Computed values

Within GFN1-xTB (tight binding), Ti8C5 (space group R-3m) (+0.75% uniaxial strain along [0001]) is found to have a strain energy Es of 0.559 meV atom⁻¹ and a uniaxial tensile stress (negative in compression) of 1.858 GPa. Within GGA-PBEsol, NaBO2 (space group P2_1/c) is found to have an avg. NN distance at the Na site (4 neighbors) of 2.313 Å. Sc2GeSb2Se7 (space group P-3m1) (-1.5% (0001) biaxial strain) was studied in rev-vdW-DF2 (remark: doubtful), where its direction-averaged hole mass mh (harmonic mean) equals 0.577 m0. An ultrathin sheet of Nb4SiSe4 was studied in PBE0@PBE (remark: doubtful: the step to a band edge, which was taken from another method's bands, may not hold here), where its computed bandgap energy equals 0.81 eV. Within r2SCAN+rVV10, TiPdTe4 (space group P2/m) (cell parameters taken from TiFeTe4) is found to have a computed bandgap energy of 0.00 eV. hcp Mg was studied in vdW-DF-cx (remark: doubtful), where its mean Fermi speed equals 9.261 10⁵ m/s. Within r2SCAN+D3(BJ), HfWO5 (space group I4mm) is found to have a V/N of 19.1 Å³ per atom. Within PBE+U, TlNiVO4 (space group Pnma) is found to have a unit cell dimension a of 9.342 Å, a b-axis length of 3.080 Å and a unit-cell edge length c of 10.97 Å. Within MACE-MPA-0 (machine-learned potential), FeCoO2 (space group P3m1) (-1.5% uniaxial strain along [0001]) is found to have a strain energy Es of 1.659 meV atom⁻¹ and a uniaxial tensile stress (negative in compression) of -3.267 GPa. Within AM05, ordered Zr0.5Ti0.5S2 (space group R-3m) (remark: doubtful: it includes the strain energy of another functional's geometry) is found to have an E_form of -1.06 eV per atom. Within HSE, ordered AlP0.75As0.25 (space group R3m) is found to have a computed bandgap energy of 2.04 eV. Within GGA-PBEsol, GdGaAl2O6 (space group Cm) is found to have an effective mass of electrons of 0.82 m0.